{"compound": "orthorhombic NbN", "space_group": "Cmcm", "method": "r²SCAN", "electronic density of states near the Fermi level (within about 0.4 eV) [states/eV per atom]": 0.303}
{"compound": "monoclinic RuCu11", "space_group": "C2/m", "method": "r2SCAN+rVV10", "electronic density of states near the Fermi level (within about 0.4 eV) [states/eV per atom]": 0.443}